Calculated properties

- plasma-free ALD of Co metal on Co(0001) by successive pulses of Co(CH2CHCH2)(CO)3, O2 and NH3, doses: 10 Pa for 2 s then 100 Pa for 10 s then 100 Pa for 10 s, with 5 s purges: a mean-field microkinetic model on r²SCAN+rVV10//rev-vdW-DF2 (worse than guessing on published processes) (remark: this model missed its lab check; the model has no sink for the precursor's carbon, so any that stays limits growth; saturation is unsure, as dense layers rebuild the surface; self-limited growth) net Co growth per cycle at 100 °C 3.2 atoms/nm², net Co growth per cycle at 200 °C 4.5 atoms/nm²